DFT results

H solute atom in the Σ7 (321)/[-111] symmetric tilt GB in face-centred cubic Cu (1 solute atom per 0.96 nm²) was studied in RPBE (remark: the same calculation in r2SCAN missed its lab check), where its segregation energy from an interstitial site in bulk Cu (negative if bound) (most stable site) equals -0.12 eV.